At the PBE0-D3(BJ) level, gaseous MgFCl shows a Mg-F bond length (central atom to ligand) of 1.746 Å, a Mg-Cl bond length (central atom to ligand) of 2.169 Å, an intrinsic atomic orbital charge on the central Mg of 1.70 e and a q(Mg) of the central atom from Bader analysis of 1.74 e.